4H-SiC [P63mc], interstitial H next to interstitial N, 4H polytype, charge +1, spin 1/2, about Cs symmetry, nucleus: C with 4 Si at 1.85 to 1.91 Å, 3.73 Å from the atom with the most spin, mean of 2 alike by DFT-HSE06 → isotropic ¹³C hyperfine coupling a 16.2 MHz, axial ¹³C hyperfine coupling b (A∥ = a + 2b) 4.55 MHz, net spin on the atom (in its Voronoi cell) 0.041 electrons, net s spin on the atom (in its PAW sphere) 0.003 electrons, net p spin on the atom (in its PAW sphere) 0.024 electrons